Q: What does GGA-PBEsol give for Cr substituting for Al in AlB2 [P6/mmm] (12.5% Cr)?
A: The lattice constant a is 2.983 Å, the c lattice constant is 3.224 Å, the average nearest-neighbor distance at the 12-coordinate dopant site is 2.339 Å and the relative variation of the volume per atom is -2.108 %.

Q: What does optB88-vdW give for Br substituting for Se (next to 3 Sn) in Sn3TaS4Se4 [P2/m] (1 in every 8 substituted)?
A: The density of states N(E) averaged over approximately EF ± 0.4 eV is 0.280 states/eV per atom.

Q: What does r²SCAN give for Al substituting for B (site 3 of 4) in Ga2B4As3Sb3 [P3m1] (1 in 12)?
A: The lattice constant a is 3.803 Å, the c lattice constant is 18.73 Å, the average nearest-neighbor distance at the 4-coordinate dopant site is 2.551 Å and the relative variation of the volume per atom is 3.336 %.

Task: estimate the GGA-PBEsol result for the (11-20) surface of Sc2TeS [R3m] (3.8 Å film).
Answer: density of states N(E) averaged over approximately EF ± 0.2 eV 1.014 states/eV per atom

Q: What does GGA-PBEsol give for GaPd4La2As3 [C222]?
A: The density of states N(E) averaged over approximately EF ± 0.4 eV is 0.469 states/eV per atom.

Q: What does DFT-LDA give for MnSrSb2 [P4/nmm] (remark: not the ground state)?
A: The magnetization M is 0.83 μB per atom.

Q: What does r²SCAN give for MnPt3La2Si4 [P-4m2]?
A: The density of states N(E) averaged over approximately EF ± 0.4 eV is 0.432 states/eV per atom, the DOS spin polarization near EF is 4.72 % and the highest spin moment of any atom is 3.775 Bohr magnetons.

Q: What does r²SCAN give for an In2Y6N(111) slab [Fm-3m] (16.6 Å thick)?
A: The average nearest-neighbor distance is 2.603 Å, the geometric slab thickness excluding atomic radii is 14.15 Å and the minimum atomic pair distance r_min is 2.348 Å.

Q: What does r²SCAN-L give for a neutral Xe interstitial in Yb2Sn [P63/mmc] (36-atom cell, Sn-rich) (remark: doubtful: it includes the strain energy of another functional's geometry)?
A: The defect formation enthalpy ΔHf is 4.58 eV.

Task: estimate the r²SCAN-L result for a neutral vacancy on the Ga sublattice in GaZr4C2 [Cmcm] (supercell of 42 atoms).
Answer: density of states N(E) averaged over approximately EF ± 0.4 eV 0.568 states/eV per atom

Task: estimate the SG4 result for a Cu5Mg(100) slab [C2/m] (15.5 Å thick) (remark: doubtful: it includes the strain energy of another functional's geometry).
Answer: surface energy 1.84 J/m^2

Q: What does r²SCAN give for an Al6Cu7(10-11) slab [R-3m] (8.3 Å thick)?
A: The average nearest-neighbor distance is 2.478 Å, the geometric slab thickness excluding atomic radii is 7.613 Å and the minimum atomic pair distance r_min is 2.353 Å.